First-principles data

Calculations on TaZn [P4/nmm, tetragonal] with HSE03 yield a calculated band gap of 0.00 eV. Calculations on a neutral vacancy on the Pt sublattice (V_{Pt}) in La3Pt2Si4 [C2/m, monoclinic] (27-atom supercell, elemental reference states) with PBEsol yield a formation energy of 2.98 eV.